Simulation summary

Si(111), with one H on each top Si atom, then modified (added H: 6.9 per nm²), recoil ejection of SiH3 from the surface, SiH3 group with 1 Si–Si back-bond and its Si at 0.68 Å below the outermost atom, launched as a whole along the outward normal, 1.15 nm² surface cell, T = 0 K by r2SCAN molecular dynamics (remark: this method missed its lab check on differences between elements' cohesive energies; the threshold for a recoil of one of its atoms alone could be quite different) → critical recoil energy 3.73 eV, E_th(recoil)/E_removal(frozen atoms) 1.30